First-principles data

1. InAs with 47% GaAs, doped with 10^19.3 cm⁻³ Mg, grown at 600 °C with anion share 0.85 and 10^−1 bar of hydrogen, annealed at 400 °C: VASP (PBEsol) decimal logarithm of the hole number density per cubic centimetre 19.30, solid solubility as log10(atoms/cm³) 19.54, dopant supersaturation -0.0805 eV
2. WS2 containing 10^20.35 Ta atoms/cm³, grown at 700 °C and anion richness 0.6 (0 = anion-poor, 1 = anion-rich): HSE06 defect energies with mass action (remark: an upper limit) log10(compensating charge concentration [cm^-3]) 12